Simulation summary

With DFT-r2SCAN, we obtain for orthorhombic BaCr2O4 in No. 59 a calculated band gap of 2.15 eV.
With r2SCANh, we obtain for half-Heusler LiBeAs a calculated band gap of 1.75 eV.